Calculated properties

chalcopyrite BeSnAs2 (I-42d) by r²SCAN → average linear CTE at 100 K 2.3 ×10⁻⁶ K⁻¹, average linear CTE at 200 K 5.1 ×10⁻⁶ K⁻¹, average linear CTE at 300 K 6.4 ×10⁻⁶ K⁻¹, average linear CTE at 400 K 7.1 ×10⁻⁶ K⁻¹, average linear CTE at 500 K 7.4 ×10⁻⁶ K⁻¹, average linear CTE at 700 K 7.8 ×10⁻⁶ K⁻¹
Pd<sub>2</sub>MnSn (Fm-3m) by r²SCAN → average linear CTE at 100 K 12.7 ×10⁻⁶ K⁻¹, average linear CTE at 200 K 15.3 ×10⁻⁶ K⁻¹, average linear CTE at 300 K 16.0 ×10⁻⁶ K⁻¹, average linear CTE at 400 K 16.2 ×10⁻⁶ K⁻¹, average linear CTE at 500 K 16.3 ×10⁻⁶ K⁻¹, average linear CTE at 700 K 16.4 ×10⁻⁶ K⁻¹
ordered ZnSe<sub>0.75</sub>S<sub>0.25</sub> (R3m) by r²SCAN → average linear CTE at 100 K 3.6 ×10⁻⁶ K⁻¹, average linear CTE at 200 K 6.8 ×10⁻⁶ K⁻¹, average linear CTE at 300 K 7.8 ×10⁻⁶ K⁻¹, average linear CTE at 400 K 8.1 ×10⁻⁶ K⁻¹, average linear CTE at 500 K 8.3 ×10⁻⁶ K⁻¹, average linear CTE at 700 K 8.4 ×10⁻⁶ K⁻¹
Ta<sub>6</sub>Ni<sub>16</sub>Si<sub>7</sub> (Fm-3m) by r²SCAN → average linear CTE at 100 K 4.4 ×10⁻⁶ K⁻¹, average linear CTE at 200 K 7.2 ×10⁻⁶ K⁻¹, average linear CTE at 300 K 8.2 ×10⁻⁶ K⁻¹, average linear CTE at 400 K 8.6 ×10⁻⁶ K⁻¹, average linear CTE at 500 K 8.9 ×10⁻⁶ K⁻¹, average linear CTE at 700 K 9.1 ×10⁻⁶ K⁻¹
Hf<sub>3</sub>Ge<sub>2</sub> (P4/mbm) by r²SCAN → average linear CTE at 1000 K 8.4 ×10⁻⁶ K⁻¹, average linear CTE at 1300 K 8.4 ×10⁻⁶ K⁻¹
α-ZrSi by r²SCAN → average linear CTE at 100 K 3.5 ×10⁻⁶ K⁻¹, average linear CTE at 200 K 6.4 ×10⁻⁶ K⁻¹, average linear CTE at 300 K 7.5 ×10⁻⁶ K⁻¹, average linear CTE at 400 K 7.9 ×10⁻⁶ K⁻¹, average linear CTE at 500 K 8.2 ×10⁻⁶ K⁻¹, average linear CTE at 700 K 8.4 ×10⁻⁶ K⁻¹ [lab value: ZrSi (phase not stated): linear thermal expansion coefficient = 8.3 10⁻⁶/K]
θ-CuAl<sub>2</sub> by r²SCAN → average linear CTE at 1000 K 16.1 ×10⁻⁶ K⁻¹
Ti3VN4 (Pm-3m) by r²SCAN → average linear CTE at 1000 K 9.0 ×10⁻⁶ K⁻¹, average linear CTE at 1300 K 9.2 ×10⁻⁶ K⁻¹
In2GeSe (I-42d) by r2SCAN+rVV10 → average linear CTE at 100 K 3.8 ×10⁻⁶ K⁻¹, average linear CTE at 200 K 6.2 ×10⁻⁶ K⁻¹, average linear CTE at 300 K 6.8 ×10⁻⁶ K⁻¹, average linear CTE at 400 K 7.1 ×10⁻⁶ K⁻¹, average linear CTE at 500 K 7.2 ×10⁻⁶ K⁻¹, average linear CTE at 700 K 7.3 ×10⁻⁶ K⁻¹
Sc4GeTe3 (Cmmm) by r²SCAN → average linear CTE at 100 K 8.6 ×10⁻⁶ K⁻¹, average linear CTE at 200 K 11.8 ×10⁻⁶ K⁻¹, average linear CTE at 300 K 12.6 ×10⁻⁶ K⁻¹, average linear CTE at 400 K 13.0 ×10⁻⁶ K⁻¹, average linear CTE at 500 K 13.2 ×10⁻⁶ K⁻¹, average linear CTE at 700 K 13.4 ×10⁻⁶ K⁻¹
Fe2MnAl (I4mm) by r²SCAN → average linear CTE at 100 K 6.8 ×10⁻⁶ K⁻¹, average linear CTE at 200 K 11.3 ×10⁻⁶ K⁻¹, average linear CTE at 300 K 12.8 ×10⁻⁶ K⁻¹, average linear CTE at 400 K 13.3 ×10⁻⁶ K⁻¹, average linear CTE at 500 K 13.6 ×10⁻⁶ K⁻¹, average linear CTE at 700 K 13.9 ×10⁻⁶ K⁻¹
Zr2Al4C5 (R-3m) by r²SCAN → average linear CTE at 1000 K 8.1 ×10⁻⁶ K⁻¹, average linear CTE at 1300 K 8.2 ×10⁻⁶ K⁻¹
CuGeAsSe (R3m) by r²SCAN → average linear CTE at 1000 K 10.1 ×10⁻⁶ K⁻¹, average linear CTE at 1300 K 10.2 ×10⁻⁶ K⁻¹
B20 RuSi by r²SCAN → average linear CTE at 100 K 2.6 ×10⁻⁶ K⁻¹, average linear CTE at 200 K 4.8 ×10⁻⁶ K⁻¹, average linear CTE at 300 K 5.6 ×10⁻⁶ K⁻¹, average linear CTE at 400 K 5.9 ×10⁻⁶ K⁻¹, average linear CTE at 500 K 6.1 ×10⁻⁶ K⁻¹, average linear CTE at 700 K 6.3 ×10⁻⁶ K⁻¹
ordered In<sub>0.75</sub>Ga<sub>0.25</sub>P (P-43m) by r²SCAN → average linear CTE at 100 K 1.5 ×10⁻⁶ K⁻¹, average linear CTE at 200 K 4.2 ×10⁻⁶ K⁻¹, average linear CTE at 300 K 5.2 ×10⁻⁶ K⁻¹, average linear CTE at 400 K 5.6 ×10⁻⁶ K⁻¹, average linear CTE at 500 K 5.8 ×10⁻⁶ K⁻¹, average linear CTE at 700 K 6.0 ×10⁻⁶ K⁻¹
ordered In<sub>0.875</sub>Al<sub>0.125</sub>P (F-43m) by r2SCAN+rVV10 → average linear CTE at 100 K 0.8 ×10⁻⁶ K⁻¹, average linear CTE at 200 K 3.4 ×10⁻⁶ K⁻¹, average linear CTE at 300 K 4.4 ×10⁻⁶ K⁻¹, average linear CTE at 400 K 4.8 ×10⁻⁶ K⁻¹, average linear CTE at 500 K 5.0 ×10⁻⁶ K⁻¹, average linear CTE at 700 K 5.2 ×10⁻⁶ K⁻¹
Ga7AlAs8 (F-43m) by r²SCAN → average linear CTE at 100 K 2.7 ×10⁻⁶ K⁻¹, average linear CTE at 200 K 5.4 ×10⁻⁶ K⁻¹, average linear CTE at 300 K 6.3 ×10⁻⁶ K⁻¹, average linear CTE at 400 K 6.6 ×10⁻⁶ K⁻¹, average linear CTE at 500 K 6.8 ×10⁻⁶ K⁻¹, average linear CTE at 700 K 6.9 ×10⁻⁶ K⁻¹
Ce<sub>2</sub>RhIn<sub>8</sub> (P4/mmm) by r²SCAN → average linear CTE at 1000 K 14.4 ×10⁻⁶ K⁻¹
NiTa<sub>2</sub>O<sub>6</sub> (P4<sub>2</sub>/mnm) by r2SCAN+U → average linear CTE at 1000 K 8.0 ×10⁻⁶ K⁻¹, average linear CTE at 1300 K 8.1 ×10⁻⁶ K⁻¹
ZnBe3Te4 (P-43m) by r²SCAN → average linear CTE at 1000 K 10.5 ×10⁻⁶ K⁻¹, average linear CTE at 1300 K 10.6 ×10⁻⁶ K⁻¹
Gd<sub>3</sub>RuO<sub>7</sub> (Cmc2<sub>1</sub>) by r²SCAN → average linear CTE at 200 K 1.6 ×10⁻⁶ K⁻¹, average linear CTE at 300 K 2.8 ×10⁻⁶ K⁻¹, average linear CTE at 400 K 3.4 ×10⁻⁶ K⁻¹, average linear CTE at 500 K 3.7 ×10⁻⁶ K⁻¹, average linear CTE at 700 K 4.0 ×10⁻⁶ K⁻¹, average linear CTE at 1000 K 4.2 ×10⁻⁶ K⁻¹
ordered Ga<sub>0.5</sub>Al<sub>0.5</sub>Sb (P-4m2) by r2SCAN+rVV10 → average linear CTE at 100 K 2.1 ×10⁻⁶ K⁻¹, average linear CTE at 200 K 4.6 ×10⁻⁶ K⁻¹, average linear CTE at 300 K 5.4 ×10⁻⁶ K⁻¹, average linear CTE at 400 K 5.7 ×10⁻⁶ K⁻¹, average linear CTE at 500 K 5.9 ×10⁻⁶ K⁻¹, average linear CTE at 700 K 6.0 ×10⁻⁶ K⁻¹
TaW<sub>3</sub> (Immm) by r²SCAN → average linear CTE at 100 K 3.0 ×10⁻⁶ K⁻¹, average linear CTE at 200 K 4.2 ×10⁻⁶ K⁻¹, average linear CTE at 300 K 4.5 ×10⁻⁶ K⁻¹, average linear CTE at 400 K 4.6 ×10⁻⁶ K⁻¹, average linear CTE at 500 K 4.6 ×10⁻⁶ K⁻¹, average linear CTE at 700 K 4.7 ×10⁻⁶ K⁻¹
La<sub>4</sub>MnOSe<sub>6</sub> (P6<sub>3</sub>mc) by r²SCAN → average linear CTE at 100 K 11.3 ×10⁻⁶ K⁻¹, average linear CTE at 200 K 13.5 ×10⁻⁶ K⁻¹, average linear CTE at 300 K 14.1 ×10⁻⁶ K⁻¹, average linear CTE at 400 K 14.3 ×10⁻⁶ K⁻¹, average linear CTE at 500 K 14.4 ×10⁻⁶ K⁻¹, average linear CTE at 700 K 14.5 ×10⁻⁶ K⁻¹